rVV10 predicts that ordered In0.75Ga0.25Se0.5S0.5 (Cm) (under 6 GPa) has a volume of 22.1 Å^3/atom.

r2SCAN+D3(BJ)-ATM predicts that Ca2ScO3Cl (P4/nmm) has a volume of 15.2 Å^3/atom.

DFT (LDA) gives Ni6SnSb (P-6m2) a volume of 12.1 Å^3/atom.

DFT-PBEsol gives YSc2AlN4 (Cmmm) (+2.4% biaxial strain in the (010) plane) a volume of 11.5 Å^3/atom.